Computed values

olivine-type Ca2SiS4, sulfur vacancy, 8d (0.17, 0.54, 0.27), at the defect's most favourable chemical potentials by r²SCAN with HSE06 band edges (remark: further charges may be stable) → formation energy with Fermi level at valence band top (charge +2) -1.15 eV, formation energy with Fermi level at valence band top (charge +1) 0.35 eV, formation energy with Fermi level at valence band top (charge 0) 2.19 eV